cadmium zinc selenide (CdZnSe2) (P-4m2) | r2SCAN and r2SCAN+rVV10 | electronic permittivity 6.50 | ionic permittivity 3.24 | refractive index 2.55 | birefringence 0.012 | reflectance below the gap 0.191 | electronic polarisability 15.6 Å³ per formula unit